{"compound": "isolated Co⁰–Ge⁰ atom pair", "system": "lowest electronic state found, relative to the separate atoms", "method": "scalar-relativistic r²SCAN", "remark": "not checked against measurements; r2SCAN's free Co atom has a configuration that isn't the lowest in CCSD(T)", "interatomic potential at 0.9 Å [eV]": 157.6, "interatomic potential at 1 Å [eV]": 95.25, "interatomic potential at 1.1 Å [eV]": 57.32, "interatomic potential at 1.2 Å [eV]": 34.14, "interatomic potential at 1.3 Å [eV]": 20.17, "interatomic potential at 1.4 Å [eV]": 11.55}
{"compound": "diamond cubic Si", "space_group": "Fd-3m", "system": "N on Si's site next to Se on Si's site, charge +1, C3v symmetry", "method": "r²SCAN", "average N–Si bond length (3 bonds of the defect N, 64-site supercell) [Å]": 1.840, "net μ_spin [Bohr magnetons]": 0}
{"compound": "Ru(0001) with 1 ML of H in fcc sites", "system": "surface Ru atom (bonded to 2 H and 9 Ru, and to N of the adsorbate; 0.1 Å above the adsorbate-free surface's top heavy atom; one of 2 alike) beside reacted NH (turned into NH2 (with H from the slab, on Ru)), coverage 0.99 per nm²", "method": "r²SCAN on r²SCAN+rVV10 geometries", "remark": "other products may be lower", "Q_Bader of Ru (ground state) [e]": 0.30, "q_Bader(Ru) with the core hole (hole charge included) [e]": -0.02}
{"compound": "stepped Mo(321) with one Mo atom at a depth of 2.3 Å replaced by W", "method": "rev-vdW-DF2", "signed vertical distance of W above the clean slab's top atoms [Å]": -2.33, "W displacement from the ideal lattice site [Å]": 0.00, "d_min(W–Mo) [Å]": 2.56, "q_Bader(W) [e]": 0.01, "maximum host-atom displacement [Å]": 0.03}
{"compound": "isolated HfO2(111) slab of 2 cation planes built from the cubic P-43m phase", "system": "bare", "method": "PBEsol on r²SCAN+rVV10 geometries", "remark": "not checked against measurements; the film left that phase as it relaxed, and what it became depends on the search", "surface excess energy per unit area relative to the parent crystal, averaged over both sides [J/m²]": 1.120, "E_rel (reference: bulk monoclinic P21/c) [meV per cation]": 931.5, "size of the vacuum-level shift from one face to the other [eV]": 0.00}
{"compound": "InGaZnO4 (indium gallium zinc oxide)", "space_group": "P2/m", "system": "Li_Zn-V_O, with its cations ordered, on the O site with 3 In + 1 Zn neighbours at a mean 2.12 Å, net spin 1 μB at charge 0 and 0 μB at charge -1", "method": "HSE06", "remark": "one charge is never the lowest (negative U)", "(0/-) defect level above the top of the valence band [eV]": 2.86, "(0/-) defect level below the bottom of the conduction band [eV]": 0.16}
{"compound": "SiH2(NEt2)2 adsorbed on hydroxylated monoclinic ZrO2(-111), with 4.5 bridging OH per nm²", "system": "coverage 0.75 per nm², intact", "method": "ωB97M-V//r²SCAN+rVV10", "remark": "not checked against measurements; a bond of the surface opens", "E_slab+ads − E_slab − E_ads,free [eV]": -1.94}
{"compound": "α-quartz SiO2", "space_group": "P3221", "system": "C on O's site next to Mg on Si's site, charge -1, spin 1/2, about C1 symmetry, nucleus: Si with 3 O at 1.63 to 1.65 Å and 1 C at 1.79 Å, 1.79 Å from the atom with the most spin", "method": "HSE06", "site spin magnetisation (Voronoi-cell integration) [electrons]": 0.056, "atomic s spin population ρs (PAW sphere) [electrons]": -0.005, "p-orbital spin population in the atom's PAW sphere [electrons]": 0.007, "d contribution to the site's PAW-sphere spin magnetisation [electrons]": 0.018}
{"compound": "CH3NCH(ads) → CH3N(ads) + CH(ads) on NbSi2(10-12) with Si termination", "method": "rev-vdW-DF2", "remark": "not checked against measurements", "reaction energy at infinite separation of the adsorbed species [eV]": -1.03}
{"compound": "MgCp2 adsorbed on bare Si0.5Ge0.5(100), with buckled dimers (p(2×2))", "system": "coverage 0.82 per nm², intact", "method": "r²SCAN+rVV10", "remark": "this method missed its lab check; partly dissociated, with a bond stretched by over 18%; one random arrangement of the alloy", "E_slab+ads − E_slab − E_ads,free [eV]": -1.95}
{"compound": "bare TiN(100) slab", "system": "reaction butanal → C4H7O* + H* (by C-H scission, on the surface's metal atoms), 1.16 nm² cell, gas at 10 Pa", "method": "transition-state theory on r²SCAN+rVV10", "remark": "this method missed its lab check on sticking probabilities", "Arrhenius activation energy of the surface reaction starting from the adsorbed state at 250 °C [eV]": 1.01, "log10 of the prefactor of the reaction from the adsorbed state in s⁻¹ at 250 °C": 13.5, "lg(k/s⁻¹) for the reaction starting from the adsorbed state, 250 °C": 3.7, "log10 of the backward rate constant (s⁻¹) at 250 °C": 3.8, "log10 of the reactive uptake coefficient at 250 °C": -0.4}
{"compound": "surface reaction SiF2N(CH3)2_ads → SiFN(CH3)2_ads + F_ads on NiSi(111), Ni/Si termination", "method": "optB88-vdW//rev-vdW-DF2", "remark": "the same calculation in rev-vdW-DF2 missed its lab check; no saddle, as the path falls straight to the products", "activation energy along the proposed path, from the adsorbed reactant [eV]": 0.79}